DFT results

RuSe2 (ruthenium diselenide) (space group P42/mnm, tetragonal)
functional: LDA
formation energy: -0.2 eV per atom
experiment: RuSe2 (Pa-3): formation enthalpy = -38.6 kcal/mol (298 K)

Rh2PdAl (space group P4/mmm, tetragonal)
functional: MACE-MPA-0 (machine-learned potential)
lowest optical phonon at the zone centre (negative if imaginary): 92.12 cm⁻¹

TaNb3RuN5 (space group P3m1, trigonal)
functional: PET-OMat-S (machine-learned potential)
formation energy: -0.7 eV per atom

RbTaOI3Br (space group P1, triclinic)
functional: DD-RSH-CAM
calculated band gap: 2.5 eV